Simulation summary

Crystal  Symmetry  Method  net spin moment [μB per atom]
2H-strontium nickelate  -  r2SCAN+U+rVV10  0.00
BaC4O4  I4/mcm  HSE06  0.00
TlIrS2  R-3m, No. 166  r2SCAN+rVV10  0.00
YIrP  P63/mmc, No. 194  r²SCAN  0.00
GaSn2TaO6  R3, No. 146  HSE06  0.00
elpasolite K2LiAlH6  -  r2SCAN+rVV10  0.00
Y2CH2  P-3m1, No. 164  r²SCAN  0.00
chalcopyrite NaPN2  I-42d  r²SCAN  0.00
CuCdGeSi2As5  P1, No. 1  HSE06  0.00
AgHgSI  P212121  r2SCAN+rVV10  0.00
MgHg2ZnS4  I-4, No. 82  r²SCAN  0.00
BaZn2Sn2  P4/nmm, No. 129  r²SCAN  0.00